According to r²SCAN, Ag2CuSbS4 in I-42m, No. 121 has a partial DOS of Ag 4d states at E_F per eV and Ag atom of 0.002, a partial DOS of Cu 3d states at E_F per eV and Cu atom of 0.006, a partial DOS of Sb 5s states at E_F per eV and Sb atom of 0.00, a partial DOS of Sb 5p states at E_F per eV and Sb atom of 0.00 and a partial DOS of S 3p states at E_F per eV and S atom of 0.004.
According to r²SCAN, Sr3Pd2O6 in C2/c, No. 15 has an electron DOS mass m_de of 13 mₑ, an effective density of states in the conduction band at 300 K of 1.2e+21 cm⁻³, a spacing of the two lowest CBs of 0.00 eV, an effective mass (holes) of 7.6 mₑ, a valence band DOS mass of 7.4 mₑ and a N_v at 300 K of 5e+20 cm⁻³.
According to r2SCAN+U, LiCuInF6 in P42nm has a formation energy of -2.58 eV per atom.
According to r2SCAN+U, calcite-type cobalt carbonate has a nearest-neighbour bond length d(C–O) of 1.29 Å and a nearest-neighbour bond length d(Co–O) of 2.11 Å.